Computed values

formula & space group & method & result \\
\hline
potassium sodium silver selenide (K2Na5AgSe4) & #8 & GGA-PBE & average distance d_avg from Ag to the 9 nearest atoms 3.042 Å; average distance d_avg from Na to the 9 nearest atoms 3.253 Å \\
intermetallic CuAg3In3Sn & #25 & GGA-PBE & average distance d_avg from Ag to the 9 nearest atoms 2.949 Å \\